| crystal | system | theory | remark | ¹⁷O QCC (C_Q) [MHz] | EFG asymmetry parameter η |
|---|---|---|---|---|---|
| low-density non-crystalline InGaZnO4 (mass density 5.24 g/cm³) | O atom (bonded to 2 In and 1 Ga; 3.13 Å from the defect) at an O vacancy holding one H (charge -1; as H on metal; the missing O was bonded to 2 In and 2 Zn; nearest metals Zn at 2.1 Å, In at 2.2 Å, In at 2.3 Å, Zn at 2.3 Å and Ga at 3.4 Å) | r²SCAN | such values missed their lab check; a learned potential made the glass; it may ionize in a larger cell; metals trap two of the electrons, and in HSE06 such forms are almost never as stable as charge +1 | 4.76 | 0.44 |